compound & space group & theory & density ρ [g/cm^3] & signed distance to the hull of all other phases (positive above) [meV per atom] & cohesive energy per atom [eV/atom] \\
\hline
Cu$_{2}$SnSe$_{2}$S & Cmc2$_{1}$ & r2SCAN+rVV10 & 5.53 & 43 & 3.71 \\
Ag$_{2}$Al$_{2}$SeS$_{3}$ & C2 & r2SCAN+rVV10 & 4.25 & 3 & 4.07 \\